reaction Rh(EtCp)(cod)* → Rh(cod)* + (EtCp)* on Rh(211) precovered with 7.3 CO per nm², 1.78 nm² cell, cod: 1,5-cyclooctadiene by harmonic transition-state theory on r²SCAN+rVV10//rev-vdW-DF2 (remark: the same calculation in rev-vdW-DF2 missed its lab check on clean surfaces' barriers; the slab's lower magnetic state isn't used; may be too fast, as any rise to the separated fragments isn't counted) -> log10 of the forward rate constant in s⁻¹ at 200 °C 5.3, log10 of the forward rate constant in s⁻¹ at 300 °C 6.7, log10 of the forward rate constant in s⁻¹ at 400 °C 7.6, log10(reaction probability per collision from the gas) at 300 °C, site blocking by the layer ignored 0.0
reaction Ru(dmbd)(CO)3* → Ru(CO)3* + dmbd* on Al-terminated RuAl(100) precovered with 14.9 Al per nm², 1.61 nm² cell, dmbd: 2,3-dimethylbutadiene by harmonic transition-state theory on RPBE//rev-vdW-DF2 (remark: the surface itself rearranges; an adsorbed state may be short-lived; the barrier may be far too high, as the path may not begin at the reactant's lowest pose; the layer is metastable; only an estimate, as no saddle converged; may be too fast, as any rise to the separated fragments isn't counted; further bonds break past the saddle; the reactant is unbound in this method, so this means little) -> log10 of the forward rate constant in s⁻¹ at 200 °C 10.5, log10 of the forward rate constant in s⁻¹ at 300 °C 11.2, log10 of the forward rate constant in s⁻¹ at 400 °C 11.7
reaction NO* → N* + O* on Al/Cu-terminated η2-CuAl(001) (axes b < c < a) by harmonic transition-state theory on RPBE//rev-vdW-DF2 -> log10 of the forward rate constant in s⁻¹ at 200 °C 11.1, log10 of the forward rate constant in s⁻¹ at 300 °C 11.5, log10 of the forward rate constant in s⁻¹ at 400 °C 11.7, log10 of the site-normalized backward rate constant in s⁻¹ at unit coverages, 300 °C -10.3
reaction NiCp(NO)* → Ni(cyclo[CCHCHCHCH])(NO)* + H* on Al/Ni-terminated NiAl(110) precovered with 2.1 CH3CH(CH2)CH3 per nm², supercell area of 0.94 nm² by harmonic transition-state theory on r²SCAN+rVV10//rev-vdW-DF2 (remark: the same calculation in rev-vdW-DF2 missed its lab check on clean surfaces' barriers; may be too fast, as any rise to the separated fragments isn't counted) -> log10 of the forward rate constant in s⁻¹ at 200 °C -4.0, log10 of the forward rate constant in s⁻¹ at 300 °C -1.0, log10 of the forward rate constant in s⁻¹ at 400 °C 1.1, log10(reaction probability per collision from the gas) at 300 °C, site blocking by the layer ignored 0.0
ring ligand detachment from adsorbed Ti(cyclo[CCHCHCHCH]) to form Ti* and cyclo[CCHCHCHCH]* on the mixed Si–Ti termination of Ti<sub>5</sub>Si<sub>3</sub>(0001) by harmonic transition-state theory on RPBE//rev-vdW-DF2 (remark: the program warned about an electronic state; the saddle has no imaginary mode on a rigid slab) -> log10 of the forward rate constant in s⁻¹ at 200 °C 2.5, log10 of the forward rate constant in s⁻¹ at 300 °C 4.3, log10 of the forward rate constant in s⁻¹ at 400 °C 5.5, log10 of the site-normalized backward rate constant in s⁻¹ at unit coverages, 300 °C 9.0
reaction Ir(cyclo[CCH2CH2CHCHCH2CH2CH])(Cp)* → Ir(Cp)* + cyclo[CCH2CH2CHCHCH2CH2CH]* on Ir(211) by harmonic transition-state theory on RPBE//rev-vdW-DF2 (remark: the barrier may be far too high, as the path may not begin at the reactant's lowest pose) -> log10 of the forward rate constant in s⁻¹ at 200 °C 3.8, log10 of the forward rate constant in s⁻¹ at 300 °C 5.5, log10 of the forward rate constant in s⁻¹ at 400 °C 6.7, log10 of the site-normalized backward rate constant in s⁻¹ at unit coverages, 300 °C -4.6
the reaction (CH3)2NNH2* + O* → CH3N(CH2)NH2* + OH* on Mo(110) precovered with 10.7 O per nm², 1.12 nm² cell by harmonic transition-state theory on r²SCAN+rVV10//rev-vdW-DF2 (remark: the same calculation in rev-vdW-DF2 missed its lab check on clean surfaces' barriers; the layer rearranges into a higher form than its reference, and a lower one may exist; the layer has a lower arrangement that the search missed; may be too fast, as any rise to the separated fragments isn't counted) -> base-10 logarithm of the per-site forward rate constant in s⁻¹ at 200 °C and unit coverages -7.5, base-10 logarithm of the per-site forward rate constant in s⁻¹ at 300 °C and unit coverages -3.9, base-10 logarithm of the per-site forward rate constant in s⁻¹ at 400 °C and unit coverages -1.5
reaction Ru(C6H6)(tmm)* → Ru(CH2C(CH)CH2)(C6H6)* + H* on Ru(0001) precovered with 10.1 H per nm², 1.59 nm² cell, tmm: trimethylenemethane by harmonic transition-state theory on r²SCAN+rVV10//rev-vdW-DF2 (remark: the same calculation in rev-vdW-DF2 missed its lab check on clean surfaces' barriers; the search may have missed a lower arrangement of the layer; may be too fast, as any rise to the separated fragments isn't counted) -> log10 of the forward rate constant in s⁻¹ at 200 °C 6.8, log10 of the forward rate constant in s⁻¹ at 300 °C 7.8, log10 of the forward rate constant in s⁻¹ at 400 °C 8.6
the reaction SiH3Cl* → SiH2Cl* + H* on Ni/Si-terminated NiSi(111) precovered with 7.8 Ni per nm², 1.16 nm² cell by harmonic transition-state theory on optB88-vdW//rev-vdW-DF2 (remark: the same calculation in rev-vdW-DF2 missed its lab check on clean surfaces' barriers; an adsorbed state may be short-lived; it may split as it lands; the saddle is mainly another motion than the bond's breaking) -> log10 of the forward rate constant in s⁻¹ at 200 °C 13.0, log10 of the forward rate constant in s⁻¹ at 300 °C 13.1, log10 of the forward rate constant in s⁻¹ at 400 °C 13.1
splitting of adsorbed SiHCl<sub>3</sub> into adsorbed SiCl<sub>3</sub> and one hydrogen adatom on Si-terminated CoSi<sub>2</sub>(111) with silicon predeposited at an areal density of 16.1 atoms/nm², supercell area of 1.12 nm² by harmonic transition-state theory on rev-vdW-DF2 (remark: this method missed its lab check on clean surfaces' barriers; may be too fast, as any rise to the separated fragments isn't counted) -> log10 of the forward rate constant in s⁻¹ at 200 °C 6.6, log10 of the forward rate constant in s⁻¹ at 300 °C 7.6, log10 of the forward rate constant in s⁻¹ at 400 °C 8.3, common logarithm of the reaction probability per molecule striking the surface from the gas at 300 °C -5.5
reaction Cu(hfac)(cod)* → Cu(cyclo[CH2CH2CHCHCH2CHCHCH])(hfac)* + H* on Al/Cu-terminated θ-CuAl2(101), cod: 1,5-cyclooctadiene, hfac: hexafluoroacetylacetonate by harmonic transition-state theory on rev-vdW-DF2 (remark: this method missed its lab check on barriers; it probably has a faster way to split; further bonds break past the saddle) -> log10 of the forward rate constant in s⁻¹ at 200 °C 1.7, log10 of the forward rate constant in s⁻¹ at 300 °C 3.7, log10 of the forward rate constant in s⁻¹ at 400 °C 5.1, common logarithm of the reaction probability per molecule striking the surface from the gas at 300 °C 0.0
the reaction Mo((CH3)3CN)2(N(CH3)2)2* → Mo((CH3)3CN)2(CH3NCH2)(N(CH3)2)* + H* on Si-terminated tetragonal MoSi2(112) precovered with 1.8 (CH3)3CN per nm², 1.65 nm² cell by harmonic transition-state theory on rev-vdW-DF2 (remark: this method missed its lab check on clean surfaces' barriers; the surface itself rearranges; the barrier may be far too high, as the path may not begin at the reactant's lowest pose; only an estimate, as no saddle converged; may be too fast, as any rise to the separated fragments isn't counted) -> log10 of the forward rate constant in s⁻¹ at 200 °C 6.5, log10 of the forward rate constant in s⁻¹ at 300 °C 7.7, log10 of the forward rate constant in s⁻¹ at 400 °C 8.5
the reaction Hf(NH)Br* → Hf(HBr)N* on Hf/N-terminated HfN(100) by harmonic transition-state theory on r²SCAN+rVV10//rev-vdW-DF2 (remark: the same calculation in rev-vdW-DF2 missed its lab check on barriers; the path's real top is probably higher; only an estimate, as no saddle converged) -> log10 of the forward rate constant in s⁻¹ at 200 °C -24.4, log10 of the forward rate constant in s⁻¹ at 300 °C -17.8, log10 of the forward rate constant in s⁻¹ at 400 °C -13.1, common logarithm of the rate constant of the back reaction in s⁻¹ at 300 °C 12.6
H-loss step CH<sub>3</sub>NH* → CH<sub>3</sub>N* + H* on the ScSi(010) slab (Sc/Si-terminated, bulk cell edges c < a < b) by harmonic transition-state theory on r²SCAN+rVV10//rev-vdW-DF2 (remark: the same calculation in rev-vdW-DF2 missed its lab check on barriers) -> log10 of the forward rate constant in s⁻¹ at 200 °C -3.3, log10 of the forward rate constant in s⁻¹ at 300 °C -0.6, log10 of the forward rate constant in s⁻¹ at 400 °C 1.4, log10 of the site-normalized backward rate constant in s⁻¹ at unit coverages, 300 °C 2.8
step SiH<sub>3</sub>CH<sub>3</sub>* → SiH<sub>2</sub>CH<sub>3</sub>* + H* on Si-precovered CsCl-type RuSi(110) (Ru/Si termination, 14.4 Si nm⁻²), supercell area of 0.97 nm² by harmonic transition-state theory on r²SCAN+rVV10//rev-vdW-DF2 (remark: the same calculation in rev-vdW-DF2 missed its lab check on clean surfaces' barriers) -> log10 of the forward rate constant in s⁻¹ at 200 °C 3.8, log10 of the forward rate constant in s⁻¹ at 300 °C 5.1, log10 of the forward rate constant in s⁻¹ at 400 °C 6.0, common logarithm of the reaction probability per molecule striking the surface from the gas at 300 °C -7.3